formula  space group  case  functional  calculated band gap E$_{g}$ [eV]
orthorhombic diruthenium phosphide  No. 62  (001) in-plane biaxial strain of -0.5%  PBEsol  0.00
cubic strontium zinc tungstate  No. 225  pressurized to 4 GPa  HSE06@PBE  4.83